Simulation summary

Calculations on an O atom (bonded to 1 In, 1 Ga and 1 Zn; 2.84 Å from the defect) at an O vacancy holding one H (charge -1; as H on metal; the missing O was bonded to 1 In, 1 Ga and 1 Zn; nearest metals Zn at 1.7 Å, Ga at 1.9 Å, In at 2.6 Å, Ga at 3.0 Å and Ga at 3.4 Å) in amorphous In-Ga-Zn-O (In:Ga:Zn = 1:2:1) with r²SCAN (remark: not checked against measurements; a learned potential made the glass; it may ionize in a larger cell; metals trap two of the electrons, and in HSE06 such forms are almost never as stable as charge +1; without the cell's charged background, about 0.2 eV higher per unit of positive charge; with the core hole its sign may differ) yield an initial-state chemical shift of the O 1s binding energy from its mean in the defect-free film of -0.09 eV and an initial-state O 1s core-level binding energy shift relative to the same atom in the defect-free structure of -0.33 eV. Calculations on an O atom (neighbours Zn at 2.01 Å (which has 4 O), In at 2.15 Å (6 O), In at 2.16 Å (6 O), In at 2.18 Å (5 O); 2.27 Å from the defect) at an O vacancy holding one H (charge +1; as H on metal; the missing O was bonded to 3 In and 1 Zn; nearest metals In at 2.0 Å, Zn at 2.0 Å, In at 2.3 Å, In at 2.4 Å and Ga at 3.2 Å) in amorphous In-Ga-Zn-O (In:Ga:Zn = 2:1:1) with r²SCAN (remark: not checked against measurements; a learned potential made the glass; without the cell's charged background, about 0.2 eV higher per unit of positive charge; with the core hole its sign may differ) yield an initial-state chemical shift of the O 1s binding energy from its mean in the defect-free film of -0.05 eV and an initial-state O 1s core-level binding energy shift relative to the same atom in the defect-free structure of 0.86 eV.